{"compound": "LaRu2Si2", "space_group": "I4/mmm", "system": "Sb dopant on a Si site (Sb_Si), doped with 25% antimony", "method": "LDA", "DOS within ~0.4 eV of E_F [states/eV per atom]": 0.486}
{"compound": "Sn2S2SeTe", "space_group": "P3m1", "system": "at a (0001) biaxial strain of -0.75%, indices referred to the ordered structure's axes", "method": "PBE+D3(BJ)", "DOS within ~0.4 eV of E_F [states/eV per atom]": 0.272}
{"compound": "Nb6CN2", "space_group": "P-3m1", "method": "PBE", "DOS within ~0.4 eV of E_F [states/eV per atom]": 0.423}
{"compound": "Be", "space_group": "P6_3/mmc", "method": "r2SCAN", "DOS within ~0.4 eV of E_F [states/eV per atom]": 0.063}
{"compound": "LaThRu6B4", "space_group": "P6/mmm", "method": "WC", "DOS within ~0.4 eV of E_F [states/eV per atom]": 0.705}
{"compound": "ordered Sn0.25Ge0.75", "space_group": "R3m", "system": "In dopant on a Sn site (In_Sn), doped with 25% indium", "method": "LDA", "DOS within ~0.4 eV of E_F [states/eV per atom]": 0.178}
{"compound": "Cr2AlB2", "space_group": "Cmmm", "system": "at a (100) biaxial strain of +1%, indices referred to the ordered structure's axes", "method": "PBEsol", "DOS within ~0.4 eV of E_F [states/eV per atom]": 0.519}
{"compound": "PtPdSi2", "space_group": "P2_1/m", "method": "PBEsol", "DOS within ~0.4 eV of E_F [states/eV per atom]": 0.252}
{"compound": "Sr6CaLa7", "space_group": "Pm", "method": "PBEsol", "DOS within ~0.4 eV of E_F [states/eV per atom]": 1.496, "formation energy referenced to the R3m phases of Sr3Ca4 and Sr3La4 [meV per atom]": 21.82}
{"compound": "ZnSnAsSb", "space_group": "R3m", "method": "PBE", "DOS within ~0.4 eV of E_F [states/eV per atom]": 0.080}
{"compound": "hcp Al", "system": "substitutional Cd impurity (Cd_Al), 1 of 48 replaced", "method": "PBE+D3(BJ)", "remark": "doubtful", "DOS within ~0.4 eV of E_F [states/eV per atom]": 0.381}
{"compound": "ordered W0.5Mo0.5N", "space_group": "P6_3/mmc", "system": "Cl dopant on a N site (Cl_N), 1 of 16 replaced", "method": "AM05", "DOS within ~0.4 eV of E_F [states/eV per atom]": 0.467}
{"compound": "ordered Ta3Ge0.5Si0.5", "space_group": "Pm-3", "system": "Al dopant on a Si site (Al_Si), 1 of 4 replaced", "method": "PBEsol", "DOS within ~0.4 eV of E_F [states/eV per atom]": 0.947}
{"compound": "ordered Ge0.25Sn0.75", "space_group": "P2/m", "system": "neutral Ge on the Sn site (Ge_Sn) (next to 2 Ge and 2 Sn), periodic cell with 32 atoms", "method": "PBE+D3(BJ)", "DOS within ~0.4 eV of E_F [states/eV per atom]": 0.124}
{"compound": "Li5TiNAs2", "space_group": "P4/mmm", "system": "V substituting for Ti, 1 in 4", "method": "PBEsol", "DOS within ~0.4 eV of E_F [states/eV per atom]": 0.193, "DOS spin polarization near E_F [%]": 11.53, "net magnetic moment of the simulation cell (spin only) [μB]": 0.967}
{"compound": "HfTe2", "space_group": "P-3m1", "system": "neutral vacant Hf site (Va_Hf), periodic cell with 27 atoms", "method": "PBE+D3(BJ)", "DOS within ~0.4 eV of E_F [states/eV per atom]": 0.389}
{"compound": "NbTi3O8", "space_group": "Cmmm", "system": "neutral Ti vacancy (site 2 of 2), 24-atom cell", "method": "optB88-vdW", "DOS within ~0.4 eV of E_F [states/eV per atom]": 0.353}
{"compound": "Hf2Au", "space_group": "I4/mmm", "system": "biaxially strained by -0.75% in the (001) plane", "method": "r2SCAN", "DOS within ~0.4 eV of E_F [states/eV per atom]": 0.409}
{"compound": "PdNiSi2", "space_group": "Pmn21", "method": "PBEsol", "DOS within ~0.4 eV of E_F [states/eV per atom]": 0.287}
{"compound": "Pt", "space_group": "Fm-3m", "system": "neutral Pt interstitial, 27-atom cell", "method": "PBE", "DOS within ~0.4 eV of E_F [states/eV per atom]": 1.403}
{"compound": "SnSi4C3Ge2", "space_group": "P3m1", "method": "LAK", "DOS within ~0.4 eV of E_F [states/eV per atom]": 0.132}
{"compound": "GaAlInH9", "space_group": "P3m1", "method": "AM05", "DOS within ~0.4 eV of E_F [states/eV per atom]": 0.095}
{"compound": "HfNbN2", "space_group": "P-3m1", "system": "neutral vacant Hf site (Va_Hf), periodic cell with 32 atoms", "method": "LDA", "DOS within ~0.4 eV of E_F [states/eV per atom]": 0.299}
{"compound": "Ba2ZrNbO6", "space_group": "Fm-3m", "system": "Fe substituting for Nb, 1 in 4", "method": "LDA", "remark": "doubtful", "DOS within ~0.4 eV of E_F [states/eV per atom]": 0.195}
{"compound": "HfMoCN", "space_group": "P3m1", "method": "PBE", "DOS within ~0.4 eV of E_F [states/eV per atom]": 0.364}
{"compound": "Mg5Al3", "space_group": "Amm2", "method": "PBEsol", "DOS within ~0.4 eV of E_F [states/eV per atom]": 0.415}
{"compound": "Ta3TiC4", "space_group": "P4/mmm", "system": "neutral Ti vacancy, 32-atom cell", "method": "RPBE", "DOS within ~0.4 eV of E_F [states/eV per atom]": 0.248}
{"compound": "NbWS3Te", "space_group": "Pmm2", "method": "SCAN", "DOS within ~0.4 eV of E_F [states/eV per atom]": 0.424}
{"compound": "CaHgGeSb2", "space_group": "P-6m2", "system": "Sc dopant on a Ca site (Sc_Ca), 1 of 6 replaced", "method": "PBEsol", "DOS within ~0.4 eV of E_F [states/eV per atom]": 0.462}
{"compound": "MnPtSb", "space_group": "F-43m", "method": "WC", "DOS within ~0.4 eV of E_F [states/eV per atom]": 0.322, "DOS spin polarization near E_F [%]": 58.17, "highest spin moment of any atom [μB]": 3.936, "experimental value": "ordered moment 4.02 μB (half-Heusler, for Mn, spin moment only, XMCD sum rules)"}
{"compound": "CuPt-ordered Ga2AsSb", "space_group": "R3m", "system": "neutral As-on-Sb antisite, 28-atom cell", "method": "PBEsol", "remark": "doubtful", "DOS within ~0.4 eV of E_F [states/eV per atom]": 0.033}
{"compound": "Zr2CN", "space_group": "P4/mmm", "system": "neutral vacant Zr site (Va_Zr) (next to 5 C and 1 N), periodic cell with 48 atoms", "method": "r2SCAN", "DOS within ~0.4 eV of E_F [states/eV per atom]": 0.247}